Within LDA, SrLa [Pm-3m] is found to have a density of states within about 0.2 eV of the Fermi level of 1.675 states/eV per atom, a mean Fermi velocity of 2.706 10⁵ m/s and an energy relative to the Cmmm structure of 61.90 meV/atom.